First-principles data

- TiCoBeGa [F-43m]: DFT-r2SCAN electron density of states mass 5.1 m_e, effective density of conduction states at 300 K 2.9e+20 per cm³, distance to the next conduction band 1.03 eV, hole mass 1.1 m_e, hole density of states mass 5.0 m_e, effective density of valence states at 300 K 2.8e+20 per cm³